{"formula": "ScNbB4", "sg": "Pmmm", "xc": "optB88-vdW", "remark": "doubtful: it includes the strain energy of another functional's geometry", "formation energy [eV/atom]": -0.9}